Computed values

When CoMoGe in P6₃mc (under 6 GPa pressure) is calculated with LDA, the DOS within ~0.2 eV of EF is 1.056 states/eV per atom.

We ran LDA (VWN) on ordered PbGe₀.₄Sn₀.₆ in Imm2 and found that its DOS within ~0.2 eV of EF is 0.225 states/eV per atom.

When RuLaCs₂O₆ in Fm3̄m is calculated with WC, the DOS within ~0.2 eV of EF is 0.541 states/eV per atom.

When CuCa₂O₃ in Immm (under 10 GPa pressure) is calculated with PBEsol+U, the DOS within ~0.2 eV of EF is 0.112 states/eV per atom.

We ran HSEsol on ZnMgSc₆O₂ in Fm3̄m (under biaxial strain of +0.8% in the (110) plane) and found that its DOS within ~0.2 eV of EF is 0.400 states/eV per atom, its E_strained − E_unstrained is 1.627 meV atom⁻¹ and its mean in-plane normal stress in the tension-positive convention is 1.896 GPa.

When MoZr₂Sb in P4/mmm is calculated with SOGGA, the DOS within ~0.2 eV of EF is 0.678 states/eV per atom and the avg. Fermi velocity vF is 4.261 10⁵ m/s.

When InZn₃Ca in I4mm is calculated with LDA, the DOS within ~0.2 eV of EF is 0.425 states/eV per atom.

When Hg₂MgSSe₂ in P3m1 is calculated with PBEsol, the DOS within ~0.2 eV of EF is 0.410 states/eV per atom.